{"compound": "HfZr2Fe3", "space_group": "P4/mmm", "method": "r2SCAN meta-GGA", "Hf 5d orbital occupancy per atom": 3.1, "band center ε_5d − EF of occupied Hf states [eV]": -2.21, "Zr 4d orbital occupancy per atom": 3.2, "band center ε_4d − EF of occupied Zr states [eV]": -2.13, "Fe 3d orbital occupancy per atom": 6.9, "band center ε_3d − EF of occupied Fe states [eV]": -1.52}
{"compound": "MnORbSe", "space_group": "Pmmn", "method": "r2SCAN meta-GGA", "Rb 4p orbital occupancy per atom": 6.0, "band center ε_4p − EF of occupied Rb states [eV]": -11.90, "Mn 3d orbital occupancy per atom": 5.2, "band center ε_3d − EF of occupied Mn states [eV]": -3.33, "O 2p orbital occupancy per atom": 5.2, "band center ε_2p − EF of occupied O states [eV]": -4.75}
{"compound": "H2NpO6P2", "space_group": "P-3m1", "method": "r2SCAN+rVV10", "P 3p orbital occupancy per atom": 1.4, "phosphorus 3p band centre (filled states only, valence band top at zero) [eV]": -6.59, "O 2p orbital occupancy per atom": 4.9, "oxygen 2p band centre (filled states only, valence band top at zero) [eV]": -4.05}
{"compound": "BiGeTeO6", "space_group": "P-31c", "method": "r2SCAN meta-GGA", "O 2p orbital occupancy per atom": 4.9, "oxygen 2p band centre (filled states only, valence band top at zero) [eV]": -4.81}